DFT results

## pristine W(110), ordered monolayer of the carboxylic acid C11H5F17O2 (R-COOH → RCOO* + ½ H2, R = 1H,1H,2H,2H-perfluorodecyl), areal density 2.36 nm⁻², 1-molecule supercell
r2SCAN+rVV10 on rev-vdW-DF2 geometries results
remark: this kind of calculation missed its lab check; such changes were mostly too negative; a carboxylate has bent over, and binds through its carbon too
change in work function on coating: -0.20 eV

## bimolecular gas-phase exchange HfF4 + SiCl4 → HfClF3 + SiCl3F
PBE0-D3(BJ)//ωB97X-D3(BJ) results
remark: not checked against measurements
reaction enthalpy at 298 K: -26.8 kJ/mol

## BAs:Ge (F-43m, [Ge] = 1.1×10²¹ cm⁻³, 3.12% of the As sublattice), periodic charge-neutral doping, pristine r2SCAN lattice constants, SOC not included
HSE06 on r2SCAN geometries results
remark: not checked against measurements
dopant scattering potential for holes (rms matrix element times cell volume, between states 0.66 Å⁻¹ apart and 0.48 eV from the band edge): 58 eV Å³

## monoclinic HfO2, Sn–C complex (Sn_Hf–C_O), at the O site with 3 Hf neighbors (average distance 2.08 Å), spin moment 0 μB in the +2 charge state and 1 μB in the +1 charge state, with the +2 charge state in a metastable structure
r2SCAN results
remark: a lower electronic state was found; one charge is never the lowest (negative U); from an extrapolated curve; such barriers missed their lab check, and real ones can be far lower
classical capture barrier from the configuration-coordinate curves (electron capture at charge +2): 0.55 eV

## amorphous In-Ga-Zn-O (In:Ga:Zn = 1:3:6), O atom (bonded to 2 Ga and 1 Zn; 3.16 Å from the defect) at an O vacancy (charge 0; the missing O was bonded to 2 Ga and 1 Zn; nearest metals Ga at 1.0 Å, Ga at 2.0 Å, Zn at 2.4 Å, Zn at 3.1 Å and Zn at 3.6 Å)
LAK on r2SCAN geometries results
remark: such values missed their lab check; a learned potential made the glass
quadrupole coupling C_Q of ¹⁷O: 4.91 MHz

## AlP (F-43m) with Se on 1.56% of the P sites (3.8×10²⁰ cm⁻³), periodic array of neutral dopants, at the undoped r2SCAN lattice, no spin-orbit coupling
HSE06 on r2SCAN geometries results
remark: not checked against measurements
number of free electrons per dopant: 1
calculated band gap of the undoped host: 2.286 eV

## pristine Co(0001), Hf atom (bonded to 10 C and 2 Cl, and to 2 Co of the surface) of intact adsorbed HfCp2Cl2, 1.19 nm⁻² coverage
PBEsol ΔSCF on r2SCAN+rVV10 geometries results
remark: its lab check passed, but had no case like this; its calibration, in a metal, may not carry over; less sure for a transition metal in a compound
core-level Hf 4f7/2 binding energy (from the Fermi level, calibrated to one measured line): 16.18 eV

## an O vacancy near the interface of amorphous La2O3 on amorphous HfO2, 5.7 Å into the amorphous La2O3 from interface 1, at a site bonded to 4 La
TASK results
remark: one site in one model; a metastable level in HSE06; the defect moves or rebonds away from this site; a nearby site is lower; a lower state of another sort isn't counted; not converged with the cell's size; a lower structure may be missing; the same calculation in HSE06 missed its lab check
transition level above valence band of amorphous La2O3 (+2/+1): 3.74 eV

## monoclinic ZrO2 (P21/c), Ru on Zr's site, charge +1, spin 3/2, about C1 symmetry, nucleus: Zr with 7 O at 2.04 to 2.25 Å, 3.2 Å from the atom with the most spin
HSE06 results
remark: hardly checked against measurements for such a metal; the isotropic part lacks core polarization
axial ⁹¹Zr hyperfine coupling b (A∥ = a + 2b): -0.98 MHz

## diamond cubic Si (Fd-3m), Pt on Si's site next to Se on Si's site, charge +1, spin 1/2, about C1 symmetry, nucleus: Si with 4 Si at 2.35 to 2.36 Å, 3.87 Å from the atom with the most spin
HSE06 results
remark: sensitive to the k-mesh; rough, as it's sensitive to the k-mesh; the isotropic part lacks core polarization
principal ²⁹Si hyperfine value (smallest in size): -29.6 MHz
principal ²⁹Si hyperfine value (middle in size): -31.2 MHz
principal ²⁹Si hyperfine value (largest in size): -45.3 MHz

## wurtzite GaN (P63mc), interstitial Li, charge +1, C3v symmetry
HSE06 at r2SCAN's lattice results
mean distance from Li to 3 N neighbours (for the defect's Li): 1.946 Å

## reaction Al(CH3CH(CH2)CH3)2(dmap)* → Al(CH3CH(CH2)CH3)(dmap)* + CH3CH(CH2)CH3* on Al-terminated NiAl(100), dmap: 1-dimethylamino-2-propoxide
rev-vdW-DF2 results
Al-C distance in the transition state (breaking bond): 2.42 Å
magnitude of the transition state's imaginary frequency (rigid slab): 95 cm-1
zero-point correction to the forward barrier: 0.01 eV

## GaAs, Ag substitutional on Ga (Ag_Ga), spin magnetic moments of 2 and 1 μB in charge states 0 and -1, respectively
HISS results
remark: this method missed its lab check
transition level above valence band (0/-1): 0.38 eV
transition level below conduction band (0/-1): 1.34 eV
measured: GaAs (F-43m): defect level above the valence band = 0.238 eV (single crystal, for Ag, acceptor)

## single oxygen vacancy near the interface between (100)-oriented orthorhombic HfO2 and the amorphous SiO2 beneath it, 1.9 Å into the amorphous SiO2 from interface 1, total charge 0, reaction: Si-Si + H2O → Si-OH + H-Si
RPBE + transition-state theory with a kT/h prefactor results
remark: one path at one site in one model; the bonds that change differ from those named; not checked against measurements
log10 of the zero-point-corrected forward rate per second (at 125 °C): -14.2
log10 of the zero-point-corrected forward rate per second (at 400 °C): -2.9
log10 of the zero-point-corrected reverse rate per second (at 125 °C): -3.3
log10 of the zero-point-corrected reverse rate per second (at 400 °C): 3.5

## a-In2O3, O atom (bonded to 4 In; 3.74 Å from the defect) at interstitial H (charge -1; as a hydroxyl; nearest metals In at 2.5 Å, In at 2.6 Å, In at 2.7 Å, In at 2.8 Å and In at 2.9 Å)
LAK on r2SCAN geometries results
remark: such values missed their lab check; a learned potential made the glass; it may ionize in a larger cell; metals trap two of the electrons, and in HSE06 such forms are almost never as stable as charge +1; includes a lasting rearrangement of the glass
quadrupole coupling C_Q of ¹⁷O: 2.21 MHz

## amorphous In-Ga-Zn-O (In:Ga:Zn = 5:1:3), In atom (bonded to 6 O; 3.82 Å from the defect) at an O vacancy with one H 2.5 Å away (charge -1; as H on metal; the missing O was bonded to 3 In and 1 Zn; the metals nearest to the vacant site are In at 1.6 Å, In at 1.8 Å, Zn at 2.7 Å, In at 2.7 Å and In at 3.3 Å)
r2SCAN results
remark: not checked against measurements; a learned potential made the glass; metals trap two of the electrons, and in HSE06 such forms are almost never as stable as charge +1; without the cell's charged background, about 0.2 eV higher per unit of positive charge; with the core hole its sign may differ
initial-state In 1s binding-energy shift (relative to its element's mean in the defect-free film): 0.15 eV
initial-state In 1s binding-energy shift (relative to the same atom without the defect): -0.03 eV

## F on O's site in amorphous In-Ga oxide (In:Ga = 1:1)
HSE06 (relaxed in HSE06) results
remark: a learned potential made the glass; not checked against measurements; the sites that gave a value needn't be typical
standard deviation over sites of the Fermi level, counted upwards from the conduction band minimum, at which the ion takes two electrons and parts into a neutral O vacancy and a distant ion (charge +1): 0.22 eV

## Si4O5N2 (amorphous), reaction Si-O + HBr → Si-Br + H-O of one molecule with one Si-O bond, single representative site, Si-O length 1.64 Å, attacked Si coordination 3 O + 1 N, leaving O coordination 2 Si, Si-O-Si angle 117 deg, intact molecule beside the bond
r2SCAN+rVV10 results
remark: a learned potential made the glass
distance from the attacked Si to the leaving O: 1.64 Å
distance from the attacked Si to the molecule's Br: 5.00 Å
distance from the molecule's Br to the transferred H: 1.43 Å
distance from the leaving O to the transferred H: 2.52 Å

## pristine Pt(111), C atom (in C4H10AlO; bonded to 3 H and Al) of the adsorbed product of the step AlMe2(OiPr) → AlMe(OiPr)* + Me*, 0.94 nm⁻² coverage
r2SCAN ΔSCF on r2SCAN+rVV10 geometries results
remark: its lab check passed, but had no case like this; the program warned about the relaxation's electronic state; the product may have lower forms
core-level C 1s binding energy (from the Fermi level, calibrated to one measured line): 282.88 eV

## formation of SiH2ISiF2I from SiH2I2 and SiF2 via gas-phase insertion
ωB97X-D3(BJ) results
Si-I distance (reacting bond in the first reactant): 2.41 Å
Si-I Mayer bond order (reacting bond in the first reactant): 1.18
Hirshfeld charge on the Si in the first reactant: 0.24 e

## 4H-SiC, Si–B complex (Si_C–B_C), 4H polytype, charge +1, on the C site with 4 Si at 1.89 Å, atom: B with 4 Si at 1.92 to 2.12 Å, part of the defect
r2SCAN ΔSCF results
remark: such values missed their lab check, which had only other elements; less sure, as charge may have moved towards the hole
core-level B 1s binding-energy shift (relative to B on Si's site at charge -1): -1.45 eV
final-state (screening) part of the B 1s shift (relative to B on Si's site at charge -1): -0.59 eV

## the aqueous oxidation of the Si-H bond of SiH(SiH3)2-H (a cluster model of silicon) by HO2⁻, 2 further explicit waters, etchant at 1 mol/L, multistep oxidation
ωB97M-V/C-PCM//B3LYP-D4 results
remark: this method missed its lab check; the change with temperature is unreliable; probably too high, as this functional overestimates saddles with a long O-O bond
log10 of the Eyring rate per bond in s⁻¹ (80 °C, 1 mol/L of etchant): 0.0

## short-circuited Ir(111)/Hf0.5Zr0.5O2(111)/Ir(111) capacitor with the film in the ferroelectric Pca2_1 phase, 6 cation planes thick, ordered alloy, fcc Ir strained to fit the film, abrupt single-domain model, polarization counted from cubic fluorite, with 1 O added for each outermost cation at its top interface, at the bottom electrode
PBEsol on r2SCAN+rVV10 geometries results
remark: the same calculation in r2SCAN+rVV10 missed its lab check; includes any change in the interface's bonding
change in the electron barrier on polarization switching (pointing away from the electrode minus toward it): -0.12 eV

## hydroxylated wurtzite ZnO(0001), with 5.6 bridging OH per nm², surface Zn atom (bonded to 4 O, and to F of the adsorbate; 1.0 Å below the adsorbate-free surface's top heavy atom) beside reacted NF3 (split into NO (with O from the slab, on O) and 3 × F (on Zn)), coverage 0.92 per nm²
HSE06 ΔSCF on r2SCAN+rVV10 geometries results
remark: its lab check passed, but had no case like this; the slab has an unscreened polarization field; the slab's own field lowers the top's lines by roughly 0.2 eV against the substrate's; other products may be lower
core-level Zn 2p3/2 binding-energy shift (relative to the substrate's own line): 0.05 eV

## clean (100)-oriented TiN surface, Si atom (in C3H10NSi; bonded to N and 3 C) of the adsorbed product of the step SiMe3(NHSiMe3) → SiMe3* + NHSiMe3*, 0.86 nm⁻² coverage
RPBE ΔSCF on r2SCAN+rVV10 geometries results
remark: not checked against measurements; the program warned about the relaxation's electronic state; the product may have lower forms; the hole is probably overscreened in this small cell
core-level Si 2p3/2 binding-energy shift (relative to Si bonded to N and 3 C in gaseous SiMe3(NHSiMe3), after adding the adsorbate-free surface's work function): -1.94 eV

## Ti,C-codoped wurtzite AlN with 8.33% of the cation sites occupied by Ti and 8.33% of the anion sites by C, fully relaxed, one Al44Ti4C4N44 SQS, uniform switching through the layered hexagonal (P6_3/mmc) structure
LDA results
remark: not checked against measurements
switching barrier: 139.0 meV per formula unit
energy of the reversed state relative to the start, with the dopants left in place: 7.3 meV per formula unit
spontaneous polarization (half the charge switched along c): 132.4 μC/cm²

## zincblende GeSi (F-43m, cubic), Ni substitutional on Si (Ni_Si), ordered structure, neutral charge state
r2SCAN + T-matrix results
remark: not checked against measurements; rough, as its electronic state depends on the k-points; the real, disordered material conducts heat much less well
lowest resonant phonon-scattering frequency (sharp or broad, from the scattering phase shifts): 0.97 THz

## HfZrO4 (Pc, monoclinic), H–La complex (H_i–La_Zr), polar orthorhombic phase, Hf and Zr in alternate (001) planes, charge -1, spin 1/2, about C1 symmetry, nucleus: H with 1 O at 0.97 Å, 1 Hf at 2.36 Å, 1 Zr at 2.43 Å and 1 La at 2.94 Å, part of the defect, 2.43 Å from the atom with the most spin
r2SCAN on HSE06 geometries results
remark: this charge is never the stable one
isotropic ¹H hyperfine coupling a: 4.74 MHz
axial ¹H hyperfine coupling b (A∥ = a + 2b): 2.14 MHz
net spin on the atom (in its Voronoi cell): 0.005 electrons

## F on N's site with added H near the interface of Al2O3 on GaN(0001), 4.7 Å into the GaN from its (0001) gallium-face interface with Al2O3 (interface 1)
HISS results
remark: one site in one model; not checked against measurements
binding energy (positive if bound) relative to a free H atom (charge +1 before and after): 2.81 eV
binding energy (positive if bound) relative to a free H atom (Fermi level at mid-gap of GaN): 1.57 eV
binding energy (positive if bound) relative to a free H atom (Fermi level at the CBM of GaN): 1.65 eV

## Ni(CO)4* → Ni(CO)3* + CO* on Si-terminated NiSi2(111) with 2.6 N(CH3)2 nm⁻² preadsorbed, periodic surface cell of 1.15 square nanometres
RPBE//rev-vdW-DF2 results
remark: it binds differently on the clean surface
energy of the transition state less that on the clean surface, both relative to the gas: 1.19 eV

## SiH3N(CH3)2 adsorbed on Co/Si-terminated CoSi(100) precovered with 3.4 N(CH3)2 per nm², 1.17 nm² cell
r2SCAN+rVV10//rev-vdW-DF2 results
remark: the same calculation in rev-vdW-DF2 missed its lab check on clean surfaces; the layer rearranges into a higher form than its reference, and a lower one may exist; it may split as it lands; an adsorbed state may be short-lived; the slab's lower magnetic state isn't used
change in adsorption energy from the clean surface (positive if weaker): 0.85 eV

## initially bare Mo(110), then modified (added F: 7.2 per nm²), recoil ejection of F from the surface, kick along the outward normal to the F atom, which has 3 F-Mo bonds to the surface and is outermost, 0.84 nm² cell at 0 K, one trajectory after a recoil of 5.733 eV
r2SCAN molecular dynamics results
remark: may be off, as the trajectory didn't conserve energy well; the fragment may still share charge with the slab where its flight was stopped
rise of the F (at 7.24 fs): 0.54 Å
rise of the F (at 15.45 fs): 1.07 Å
rise of the F (at 23.52 fs): 1.51 Å
rise of the F (at 35.17 fs): 2.04 Å